First-principles data

| crystal | space group | case | method | calculated band gap [eV] |
|---|---|---|---|---|
| AuAg₂Sn₄(001) surface | C2/m | 16.6 Å film | MS-PBEl | 0.0 |